Calculated properties

At the SOGGA11 level, ordered Mg1.5Cd0.5Cu in P4/mmm shows a V/N of 18.5 Å³/atom.